When an O atom (bonded to 1 In and 2 Ga; 3.11 Å from the defect) at an O vacancy (charge 0; the missing O was bonded to 1 In and 2 Ga; nearest metals Ga at 1.3 Å, Ga at 1.7 Å, In at 2.5 Å, Ga at 3.1 Å and Ga at 3.4 Å) in non-crystalline In–Ga–Zn oxide with [In]:[Ga]:[Zn] = 1:4:1 is calculated with HSE06 on r2SCAN geometries (remark: such values missed their lab check; a learned potential made the glass), the ¹⁷O quadrupole coupling constant (C_Q) is 6.26 MHz. We ran LAK on r2SCAN geometries on an O atom (bonded to 1 In and 2 Ga; to 2 In and 2 Ga without the defect; 3.28 Å from the defect) at an O vacancy holding one H (charge -1; as H on metal; the missing O was bonded to 2 In, 1 Ga and 1 Zn; nearest metals In at 2.1 Å, Zn at 2.1 Å, Ga at 2.1 Å, In at 2.2 Å and Zn at 3.3 Å) in non-crystalline In–Ga–Zn oxide with [In]:[Ga]:[Zn] = 2:1:3 (remark: such values missed their lab check; a learned potential made the glass; metals trap two of the electrons, and in HSE06 such forms are almost never as stable as charge +1; includes a lasting rearrangement of the glass; the sign means little, as η is near 1) and found that its ¹⁷O quadrupole coupling constant (C_Q) is -2.77 MHz. When an O atom (bonded to 3 In and 1 Ga; to 2 In and 1 Ga without the defect; 2.92 Å from the defect) at interstitial H (charge -1; as a hydroxyl; nearest metals In at 2.6 Å, In at 2.6 Å, In at 2.7 Å, Ga at 2.8 Å and In at 2.8 Å) in non-crystalline In–Ga–Zn oxide with [In]:[Ga]:[Zn] = 2:2:1 is calculated with DFT-r2SCAN (remark: such values missed their lab check; a learned potential made the glass; it may ionize in a larger cell; metals trap two of the electrons, and in HSE06 such forms are almost never as stable as charge +1), the ¹⁷O quadrupole coupling constant (C_Q) is -2.94 MHz and the electric-field-gradient (EFG) asymmetry η is 0.41. We ran HSE06 on r2SCAN geometries on an O atom (bonded to 4 Zn at 1.95 to 2.03 Å) in non-crystalline In–Ga–Zn oxide with [In]:[Ga]:[Zn] = 5:1:6 (sample 1, generated by quenching, no defect introduced) (remark: such values missed their lab check; a learned potential made the glass) and found that its ¹⁷O quadrupole coupling constant (C_Q) is -3.92 MHz. We ran LAK on r2SCAN geometries on an O atom (bonded to 3 In; 3.12 Å from the defect) at interstitial H (charge -1; as a hydroxyl; nearest metals Zn at 2.5 Å, In at 2.6 Å, In at 2.8 Å, In at 2.9 Å and In at 2.9 Å) in amorphous In-Zn oxide (In:Zn = 5:1) (remark: such values missed their lab check; a learned potential made the glass; it may ionize in a larger cell; metals trap two of the electrons, and in HSE06 such forms are almost never as stable as charge +1; includes a lasting rearrangement of the glass) and found that its ¹⁷O quadrupole coupling constant (C_Q) is 4.22 MHz. We ran LAK on r2SCAN geometries on an O atom (neighbours Zn at 1.85 Å (which has 3 O), Zn at 1.90 Å (4 O), Zn at 1.94 Å (4 O); 2.81 Å from the defect) at an O vacancy (charge 0; the missing O was bonded to 1 In, 1 Ga and 1 Zn; nearest metals Ga at 1.7 Å, In at 1.8 Å, Zn at 2.5 Å, Zn at 3.3 Å and Zn at 3.5 Å) in non-crystalline In–Ga–Zn oxide with [In]:[Ga]:[Zn] = 1:3:6 (remark: such values missed their lab check; a learned potential made the glass) and found that its ¹⁷O quadrupole coupling constant (C_Q) is 4.16 MHz and its electric-field-gradient (EFG) asymmetry η is 0.63. When an O atom (bonded to 3 Ga; 3.02 Å from the defect) at an O vacancy (charge 0; the missing O was bonded to 2 Ga and 2 Zn; nearest metals Zn at 1.6 Å, Ga at 1.6 Å, Zn at 2.2 Å, Ga at 2.3 Å and Ga at 3.2 Å) in non-crystalline Ga-Zn oxide of metal composition Ga:Zn = 5:1 is calculated with LAK on r2SCAN geometries (remark: such values missed their lab check; a learned potential made the glass), the ¹⁷O quadrupole coupling constant (C_Q) is 5.57 MHz. When an O atom (bonded to 2 In and 2 Zn at 1.94 to 2.17 Å) in amorphous InGaZnO<sub>4</sub> (a-InGaZnO<sub>4</sub>) (sample 1, generated by quenching, no defect introduced) is calculated with DFT-r2SCAN (remark: such values missed their lab check; a learned potential made the glass), the ¹⁷O quadrupole coupling constant (C_Q) is 1.78 MHz and the electric-field-gradient (EFG) asymmetry η is 0.31. We ran HSE06 on r2SCAN geometries on an O atom (bonded to 3 Ga; 3.89 Å from the defect) at an O vacancy holding two H (charge +2; as one H on metal and a hydroxyl; the missing O was bonded to 1 In and 2 Ga; nearest metals In at 2.0 Å, Ga at 2.2 Å, Ga at 2.2 Å, Ga at 3.2 Å and In at 3.3 Å) in amorphous In-Ga oxide (In:Ga = 1:1) (remark: such values missed their lab check; a learned potential made the glass; the structure isn't a minimum in HSE06) and found that its ¹⁷O quadrupole coupling constant (C_Q) is 6.81 MHz. We ran LAK on r2SCAN geometries on an O atom (bonded to 1 In and 2 Zn; 2.76 Å from the defect) at interstitial H (charge +1; as a hydroxyl; nearest metals Zn at 2.3 Å, Zn at 2.6 Å, Zn at 2.6 Å, In at 2.7 Å and In at 2.8 Å) in non-crystalline In–Ga–Zn oxide with [In]:[Ga]:[Zn] = 1:1:2 (remark: such values missed their lab check; a learned potential made the glass) and found that its ¹⁷O quadrupole coupling constant (C_Q) is 5.11 MHz. We ran DFT-r2SCAN on an O atom (bonded to 4 Zn at 1.89 to 2.03 Å) in non-crystalline In-Zn oxide of metal composition In:Zn = 1:2 (sample 2, generated by quenching, no defect introduced) (remark: such values missed their lab check; a learned potential made the glass) and found that its ¹⁷O quadrupole coupling constant (C_Q) is 1.09 MHz and its electric-field-gradient (EFG) asymmetry η is 0.48. When an O atom (bonded to 4 In; 2.86 Å from the defect) at interstitial H (charge -1; as a hydroxyl; nearest metals In at 2.4 Å, In at 2.5 Å, In at 2.6 Å, In at 2.8 Å and In at 3.1 Å) in amorphous In<sub>2</sub>O<sub>3</sub> (a-In<sub>2</sub>O<sub>3</sub>) is calculated with DFT-r2SCAN (remark: such values missed their lab check; a learned potential made the glass; the structure isn't a minimum in HSE06; metals trap two of the electrons, and in HSE06 such forms are almost never as stable as charge +1; includes a lasting rearrangement of the glass), the ¹⁷O quadrupole coupling constant (C_Q) is 1.92 MHz and the electric-field-gradient (EFG) asymmetry η is 0.55.